Calculations on RhZn<sub>2</sub> (space group Fddd, #70) with r2SCAN yield a density of 9.54 g/cm³, an energy above competing phases of 52 meV/atom, a cohesive energy of 3.17 eV/atom and a states at Fermi level of 0.39 per eV per atom.
Calculations on CsEu<sub>2</sub>Nb<sub>3</sub>O<sub>10</sub> (space group P4/mmm, #123) with r2SCAN yield a density of 6.09 g/cm³, an energy above competing phases of -17 meV/atom, a cohesive energy of 6.36 eV/atom and a states at Fermi level of 0.51 per eV per atom.
With r2SCAN, we obtain for Y<sub>2</sub>Mn<sub>2</sub>C<sub>3</sub> (space group C2/m, #12) a volume of 13.4 Å³/atom.
With r2SCAN+U, we obtain for Tl<sub>2</sub>Cr<sub>2</sub>O<sub>7</sub> (space group I4<sub>1</sub>/a, #88) (remark: the magnetic order is undecided) a net moment of 0.36 μB/atom.
With r2SCAN, we obtain for GaP a net moment of 0.00 μB/atom.
With r2SCAN, we obtain for ZrNi<sub>4</sub>Al<sub>8</sub> (space group R-3m, #166) a volume of 15.5 Å³/atom.
With r2SCAN, we obtain for Fe2GeS4 (space group I-42m) a largest atomic moment of 3.15 μB and a magnetisation of 0.00 T. Measurements on Fe2GeS4 (phase not stated) find an ordered moment of 3.6 μB (for Fe, 4.2 K, Fe II site).
Calculations on Li<sub>5</sub>PO (space group C2/m, #12) with r2SCAN+rVV10 yield a net moment of 0.00 μB/atom.
Calculations on K<sub>2</sub>Sr(O<sub>2</sub>)<sub>2</sub> (space group I-42d, #122) with r2SCAN yield a calculated least direct gap of 3.10 eV.
Calculations on Rb2NiF4 (space group I4/mmm) with r2SCAN+rVV10 yield a volume of 16.0 Å³/atom.
Calculations on La<sub>2</sub>SeS<sub>2</sub> (space group Pnma, #62) with PBE yield a volume of 26.2 Å³/atom.
With r2SCAN+U, we obtain for Tl<sub>7</sub>Fe<sub>2</sub>F<sub>11</sub> (space group C2/m, #12) a volume of 18.2 Å³/atom.